Calculated properties

SG4 predicts that Ge substituting for Ga (8-fold site) in Y2Pt4ZnGa3 (space group C222) (1 in 9) has an energy of substitution of 0.12 eV.
r2SCAN+rVV10 gives neutral O in an interstitial position in TaZn7 (space group Fm-3m) (calculated in a cell of 32 atoms) a density of electronic states g(E) within roughly 0.4 eV on either side of the Fermi level of 0.323 states/eV per atom.
r2SCAN meta-GGA gives a (11-20) thin film of MgCu2Se2 (≈8-Å-thick layer with the outermost Se substituted by S, indices in the ordered crystal's lattice basis) a conduction band minimum below the vacuum level of 3.68 eV.
DFT (PBEsol) predicts that CaZr5N6(010) (space group C2/m) (thickness t = 14.6 Å) has a density of electronic states g(E) within roughly 0.2 eV on either side of the Fermi level of 0.318 states/eV per atom.
r2SCAN meta-GGA gives O substituting for F (site 1 of 2) in NaCoF3 (space group Cmcm) (1 in 18) a calculated largest spacing between adjacent energy levels near the Fermi level of 0.640 eV and a calculated energy gap between occupied and unoccupied states of 0.640 eV.
HSEsol predicts that the (001) surface of HfTiCu (space group P4/nmm) (10.6 Å film) (remark: doubtful: it includes the strain energy of another functional's geometry) has a specific surface energy of 2.88 J/m^2.
TM gives neutral interstitial Ba in Ba4ZnAl (space group P4/mmm) (calculated in a cell of 24 atoms) a density of electronic states g(E) within roughly 0.4 eV on either side of the Fermi level of 1.079 states/eV per atom.
DFT (PBEsol) predicts that Fe5Co6Al (space group Immm) has a bulk modulus B0 of 210 GPa.